Hf5TiO12 (P1, #1)
functional: HSE06
calculated band-gap energy: 5.4 eV

Zn3BeSe4 (P-43m, #215)
functional: DD-RSH-CAM with spin-orbit coupling
calculated band-gap energy: 3.5 eV

TlBa2BiO6 (P21/c)
functional: HSE06
calculated band-gap energy: 0.6 eV

(C16H17ONSe)(C16H17O2N) (P1)
functional: G0W0 with spin-orbit coupling
calculated band-gap energy: 4.7 eV

Ca3GeI2 (C2/m, #12)
functional: HSE06
calculated band-gap energy: 1.2 eV

GaSeBr (P3m1, #156)
functional: HSE06
calculated band-gap energy: 2.6 eV

Bi12AuTa3O28 (P1)
functional: evGW0
calculated band-gap energy: 2.2 eV

SrBiSe2 (R-3m, #166)
functional: r²SCAN+rVV10
calculated band-gap energy: 0.0 eV

Na2Sn(OH)6 (R-3)
functional: HSE06
calculated band-gap energy: 5.4 eV

alpha-magnesium orthogermanate
functional: HSE06
calculated band-gap energy: 5.5 eV
experiment: Mg2GeO4 (spinel, Fd-3m): optical gap 5.1 eV (film, spectroscopic ellipsometry)

HgCd3TeSe3 (R3m)
functional: HSE06
calculated band-gap energy: 1.0 eV

Ca2BCN (Cmcm)
functional: HSE06
calculated band-gap energy: 2.4 eV

YNb3O6 (R-3)
functional: r2SCAN
calculated band-gap energy: 0.5 eV

PbCd15Ge16N32 (P1, #1)
functional: r²SCANh
calculated band-gap energy: 1.3 eV

BiAlSn6O16 (C2/m, #12)
functional: HSE06
calculated band-gap energy: 1.6 eV

Ti3MoTe3O2F16 (P1, #1)
functional: DD-r²SCANH with spin-orbit coupling
calculated band-gap energy: 3.6 eV

GdGe39SbSe32S7 (P1)
functional: HSE06
calculated band-gap energy: 1.6 eV

Cs3SbO (P-4m2)
functional: HSE06
calculated band-gap energy: 1.0 eV

MgZn2SnPN5 (P21)
functional: r²SCAN+rVV10
calculated band-gap energy: 2.0 eV

lithium bismuthate (R-3, #148)
functional: HSE06
calculated band-gap energy: 2.9 eV
experiment: LiBiO3 (Pccn): band gap 1.63 eV

Ti2OsIr2Ge2 (R3m, #160)
functional: DD-RSH-CAM with spin-orbit coupling
calculated band-gap energy: 0.9 eV

Ga3AsSe3 (Cm, #8)
functional: G0W0 with spin-orbit coupling
calculated band-gap energy: 1.6 eV
experiment: Ga2.25As0.75Se2.25 (alloy, sphalerite, F-43m): band gap 1.7 eV (conductivity and Hall vs temperature)

Ca8Ta16O31 (Pm, #6)
functional: HSE06
calculated band-gap energy: 1.8 eV

TmLuCl6 (C2/c, #15)
functional: r2SCAN
remark: 4f levels left out
calculated band-gap energy: 5.4 eV

Fe3Zn (Fm-3m)
functional: r2SCAN
calculated band-gap energy: 0.0 eV

CsCuS4 (P212121, #19)
functional: HSE06
calculated band-gap energy: 2.9 eV

Cu5C3N (P3m1, #156)
functional: HSE06
calculated band-gap energy: 0.0 eV

YCuF4 (I41/a, #88)
functional: r2SCAN
calculated band-gap energy: 1.3 eV

MgTaF7 (Imma, #74)
functional: r²SCAN+rVV10
calculated band-gap energy: 5.7 eV

TcB3O8 (P21, #4)
functional: r²SCAN+rVV10
calculated band-gap energy: 2.8 eV

ordered BaHf0.5Zr0.5O3 (Fm-3m, #225)
functional: HSE06
calculated band-gap energy: 4.9 eV

Ba3ScSb3 (Cmce, #64)
functional: HSE06
calculated band-gap energy: 1.3 eV